{"formula": "NaAu3HfTe4", "sg": "P-43m", "xc": "rMS-RPBEl", "average volume per atom [Å³/atom]": 31}
{"formula": "monoclinic carbon tetrabromide", "xc": "vdW-DF2", "me* [m0]": 2.93}
{"formula": "KNaLiAg3P2", "sg": "R3m", "case": "cell parameters taken from KNaLiAu3P2", "xc": "r2SCAN meta-GGA", "median of the energy distribution of optical transitions [eV]": 3.120}
{"formula": "Ba4BiO6", "sg": "R-3c", "xc": "r2SCAN meta-GGA", "lattice constant a [angstrom]": 10.60, "length of lattice vector c [angstrom]": 12.97, "density ρ [g/cm3]": 6.750, "average nearest-neighbor distance [angstrom]": 2.448}
{"formula": "purple plague (AuAl2)", "sg": "Fm-3m", "case": "+4.5% shear, axes [001] and [110]", "xc": "SCAN", "electronic density of states near the Fermi level (within about 0.2 eV) [states/eV per atom]": 0.291, "mean Fermi velocity ⟨vF⟩ [10⁵ m/s]": 10.92, "strain-induced change in total energy [meV atom⁻¹]": 6.585, "shear stress σs [GPa]": 2.825}
{"formula": "V2OH2F2", "sg": "C2/c", "case": "+1.2% shear strain between [010] and [001]", "xc": "r2SCAN meta-GGA", "magnetic moment [μB/atom]": 0.6}
{"formula": "V5Ge", "sg": "Cmmm", "case": "(100) biaxial strain, ε = -0.75%", "xc": "r2SCAN meta-GGA", "average volume per atom [Å³/atom]": 13}
{"formula": "Ta4O5", "sg": "I4/m", "xc": "DFT (PBEsol)", "electronic density of states near the Fermi level (within about 0.2 eV) [states/eV per atom]": 0.274}
{"formula": "Ag4Sn3Se8", "sg": "R-3m", "case": "-0.8% biaxial strain in the (11-20) plane", "xc": "DFT (PBEsol)", "average volume per atom [Å³/atom]": 24}
{"formula": "HfZrMoS6", "sg": "P-31m", "xc": "PET-OMat-S (machine-learned potential)", "remark": "doubtful: it includes the strain energy of another functional's geometry", "energy relative to the P312 ordering [meV atom⁻¹]": -4.211}
{"formula": "Ni5Ir", "sg": "P4/mmm", "xc": "HLE17", "magnetic moment [μB/atom]": 0.6}
{"formula": "InAl5SbAs5", "sg": "P3m1", "xc": "r2SCAN meta-GGA", "density ρ [g/cm3]": 4.163, "average nearest-neighbor distance [angstrom]": 2.486, "lattice constant a [angstrom]": 4.111, "length of lattice vector c [angstrom]": 20.34, "average distance from the Sb site to its 4 nearest neighbors [angstrom]": 2.644}
{"formula": "C8H20Cu2I2N4S4", "sg": "P-1", "case": "+1.5% biaxial (010) strain at constant perpendicular cell length", "xc": "DSH+SOC", "computed band gap Eg [eV]": 4.9}
{"formula": "Ba2PbTiO6", "sg": "Fm-3m", "xc": "vdW-DF-C09", "me* [m0]": 0.35}
{"formula": "YIr2Zn3", "sg": "P6/mmm", "xc": "OFR2", "computed band gap Eg [eV]": 0.0}
{"formula": "HgZn3STe3", "sg": "R3m", "xc": "PET-MAD-S 1.6 (machine-learned potential)", "minimum optical phonon frequency ω_min at the Γ point (imaginary modes negative) [1/cm]": 23.01}